Crystal & Space group & System & Method & a [Å] & avg. dopant–NN distance (4 neighbors) [Å] & Relative variation of the volume per atom [%] \\
\hline
SnGe & F-43m & Al substituting for Sn, 12.5% Al & GGA-PBEsol & 6.056 & 2.502 & -2.592 \\